Calculated properties

indium phosphide InP, complex of a P-on-In antisite and a Se substitutional on P (P$_{\mathrm{In}}$–Se$_{\mathrm{P}}$), charge +1, atom: In with 3 P at 2.52 to 2.55 Å and 1 Se at 2.62 Å, 2.6 Å from the defect | PBEsol ΔSCF on r2SCAN geometries (remark: such values missed their lab check, which had only other elements; one k-point can split like atoms by about 0.3 eV) | core-level In 3d binding-energy shift (relative to the perfect crystal): 0.28 eV
the aqueous cleavage of the Si-Ge bond of Si(GeH3)(OH)F-GeH3 (a cluster model of SiGe) by water, 3 further explicit waters, in pure water, associative path | LC-ωPBE-D3(BJ)/SMD//B3LYP-D4 (remark: this method missed its lab check) | Gibbs energy of the reactant complex relative to the separated reactants (25 °C): 9.3 kJ/mol | Gibbs energy of the first transition state relative to the separated reactants (Si-O forms and 2 H transfers, 25 °C): 57.2 kJ/mol | Gibbs energy of the first intermediate relative to the separated reactants (adduct, 25 °C): 58.4 kJ/mol | Gibbs energy of the second transition state relative to the separated reactants (Si-Ge breaks, 25 °C): 84.4 kJ/mol | Gibbs energy of the second intermediate relative to the separated reactants (with the bond broken and a new group on the center, 25 °C): 59.9 kJ/mol | Gibbs energy of the third transition state relative to the separated reactants (2 H transfers, 25 °C): 60.6 kJ/mol
the gas-phase dissociative ionization e⁻ + V(NCO)4 → V(NCO)3⁺ + NCO + 2 e⁻ | PBE0-D3(BJ)//ωB97X-D3(BJ) (remark: not checked against measurements) | thermochemical threshold energy at 0 K: 11.81 eV
a-GaZnO (Ga:Zn = 1:2), O atom (bonded to 1 Ga and 3 Zn; 2.73 Å from the defect) at interstitial H (charge +1; as a hydroxyl; nearest metals Zn at 2.3 Å, Zn at 2.4 Å, Ga at 2.5 Å, Zn at 2.8 Å and Zn at 3.0 Å) | r²SCAN (remark: not checked against measurements; a learned potential made the glass; without the cell's charged background, about 0.2 eV higher per unit of positive charge; with the core hole its sign may differ) | initial-state O 1s binding-energy shift (relative to its element's mean in the defect-free film): 0.36 eV | initial-state O 1s binding-energy shift (relative to the same atom without the defect): 0.08 eV
cubic AsB, Hf substitutional on B (Hf$_{\mathrm{B}}$), relaxed off-site Hf, interstitial–vacancy-like configuration, defect charge -1 | HSE06 (remark: rough, as its electronic state depends on the k-points; rough, as a distortion around the defect is nearly unstable) | stretching force constant between Hf and B (the nearest B among the neighbors of Hf and of its starting site): 11.9 eV/Å² | stretching force constant between Hf and B (the 2nd nearest B among the neighbors of Hf and of its starting site): 8.3 eV/Å² | stretching force constant between Hf and B (the 3rd nearest B among the neighbors of Hf and of its starting site): 7.2 eV/Å² | stretching force constant between Hf and As (the 2 nearest As among the neighbors of Hf and of its starting site): 11.8 eV/Å² | stretching force constant between Hf and As (the 3rd nearest As among the neighbors of Hf and of its starting site): 12.4 eV/Å² | stretching force constant between Hf and As (the 4th nearest As among the neighbors of Hf and of its starting site): 7.3 eV/Å²
reaction of ScF$_2$(H$_2$O)–OSc(OH)$_2$(H$_2$O) (model compound for Sc$_2$O$_3$) with HF and the H$_3$O⁺ ion that cleaves the Sc–O linkage in water, reactants plus 3 explicit H2O, preformed etchant complex conc. 1 M, incoming group attaches to the metal first | r2SCAN-D4/SMD//B3LYP-D4 (remark: this method missed its lab check; includes the metal's uptake of water; the metal may hold too few waters; forms with a further bridge, which can be much lower, were left out) | Gibbs energy of the reactant complex relative to the separated reactants (25 °C): -154.7 kJ/mol
a-InGaZnO (In:Ga:Zn = 2:3:1), In atom (with a share of the trapped electrons; neighbours O at 2.10, 2.12 and 2.15 Å; nearest metal In at 2.72 Å; 2.02 Å from the defect) at an O vacancy (charge 0; the missing O was bonded to 3 In; nearest metals In at 1.8 Å, In at 2.0 Å, In at 2.5 Å, Zn at 3.4 Å and Ga at 3.5 Å) | HSE06 ΔSCF on r2SCAN geometries (remark: not checked against measurements; a learned potential made the glass) | core-level In 3d binding-energy shift (relative to its element's mean in the defect-free film): -0.27 eV
adsorbed SiH$_2$Cl$_2$ on fluorinated monoclinic-phase ZrO$_2$(001) with a bridging F density of 7.5 nm⁻², coverage 0.93 per nm², reacted: split into SiH2Cl (on O and Zr) and Cl (on Zr), 1 Si-Cl bond opened | r2SCAN+rVV10 (remark: not checked against measurements; other products may be lower) | reactive adsorption energy from the gas (negative if exothermic): -1.82 eV
adsorbate-free Cu(111), one impact of a neutral 50 eV Ar atom, 75° off-normal incidence, aimed along a line 1.68 Å from one top-layer Cu atom and 0.98 Å from another, substrate temperature 0 K, depths relative to the highest substrate atom, negative above it | r2SCAN molecular dynamics (remark: one trajectory, not a mean) | gain in potential energy (at 25.9 fs): 0.04 eV | gain in potential energy (at 30.1 fs): 0.10 eV | gain in potential energy (at 59.7 fs): 2.48 eV | gain in potential energy (at 74.4 fs): 4.25 eV | gain in potential energy (at 85.8 fs): 1.76 eV | gain in potential energy (at 115.9 fs): 1.31 eV
one Bi adatom on H/Si(100)-(2×1) with H–Si–Si–H dimers | r2SCAN+rVV10 (remark: this method missed its lab check on barriers; it may desorb before it hops; the search for paths was incomplete; a lower route may have been missed) | hopping diffusion barrier in the easiest direction: 1.843 eV
breaking of the Al-N bond in a cluster model of AlN, AlF$_2$(H$_2$O)-NHAl(OH)$_2$(H$_2$O), on reaction with OH⁻ in the aqueous phase, 3 additional explicit water molecules, 1 M etchant, hydrolysis | LC-ωPBE-D3(BJ)/SMD//B3LYP-D4 (remark: this method missed its lab check; the metal has fewer neighbors than in many solids, so may react far more easily than its film; the metal may hold too few waters; ωB97M-V's barriers on metals are below measured ones; forms with a further bridge, which can be much lower, were left out) | Gibbs energy barrier at 25 °C (largest rise from the reactants or any minimum reached first): 41.7 kJ/mol | log10 of the Eyring rate per bond in s⁻¹ (25 °C, 1 mol/L of etchant): 5.5
a-InGaZnO (In:Ga:Zn = 3:1:1), H atom (of a hydroxyl; nearest O at 0.984 and 1.82 Å; its O has Zn at 1.96 Å (which has 4 O), Zn at 2.06 Å (4 O), In at 2.22 Å (6 O)) at interstitial H (charge +1; as a hydroxyl; nearest metals Zn at 2.4 Å, Zn at 2.4 Å, In at 2.7 Å, In at 2.9 Å and Ga at 3.0 Å) | HSE06 on r2SCAN geometries (remark: such values missed their lab check, which had only other elements; a learned potential made the glass) | quadrupole coupling C_Q of ²H: 0.237 MHz | field-gradient asymmetry η: 0.06
amorphous form of InGaZnO$_4$, metal with a share of the trapped electrons at interstitial H (charge -1; with two electrons trapped on metals) | LAK on r2SCAN geometries (remark: such values missed their lab check, which had only other elements; a learned potential made the glass; some sites may ionize in a larger cell; some sites aren't minima in HSE06; most sites include a lasting rearrangement of the glass; most sites are probably less stable than at charge +1) | size of the quadrupole coupling C_Q of ¹¹⁵In (mean over 68 sites where that is In): 277 MHz | size of the quadrupole coupling C_Q of ¹¹⁵In (lowest of 68 sites where that is In): 126 MHz | size of the quadrupole coupling C_Q of ¹¹⁵In (highest of 68 sites where that is In): 488 MHz | scatter (1σ) of the size of the quadrupole coupling C_Q of ¹¹⁵In (over 68 sites where that is In): 85 MHz | size of the quadrupole coupling C_Q of ¹¹⁵In (mean over the 19 sites where it's bonded to 3 O): 316 MHz
monoclinic Ga$_2$O$_3$, complex of a Li substitutional on Ga and a Zr substitutional on Ga (Li$_{\mathrm{Ga}}$–Zr$_{\mathrm{Ga}}$), minimum-energy configuration at every charge state | r²SCAN (remark: not checked against measurements) | relaxation volume (charge -1, Fermi level at the valence band top): 10.9 Å³ | relaxation volume (charge -1, Fermi level at the conduction band bottom): 3.7 Å³ | slope of the formation energy with tensile biaxial strain in the (001) plane (charge -1, Fermi level at the valence band top): -151 meV/% | slope of the formation energy with tensile strain under uniaxial stress along [100] (charge -1, Fermi level at the valence band top): -44 meV/%
a 6-atom Zn cluster on θ-TaN(0001), with a full layer of NH in the places of the next N, lowest form found, unreacted with the surface | r2SCAN+rVV10 (remark: this method missed its lab check; a larger cell may hold a lower, longer shape; the program warned about an electronic state; the slab's magnetism may be an artefact; an idealized termination) | energy to detach one atom as an isolated adatom: 1.29 eV
Nb2N [P-31m], C migration by the interstitial mechanism, at rest C takes a site of N and pushes that atom out, in the slowest direction, along [001] | r2SCAN + harmonic transition-state theory (remark: not checked against measurements; the lowest interstitial has a host atom off its site, which may take a high barrier to reach; in the undisturbed crystal it would dissolve less, bind to vacancies more strongly and perhaps move faster; reaching this path from the most stable site may cost more) | log10 of the diffusivity in m²/s (100 °C): -52.3 | log10 of the diffusivity in m²/s (400 °C): -31.6 | log10 of the diffusivity in m²/s (800 °C): -22.1 | activation energy of diffusion (Arrhenius slope at 400 °C): 3.43 eV | log10 of the diffusion prefactor D0 in m²/s (400 °C): -5.9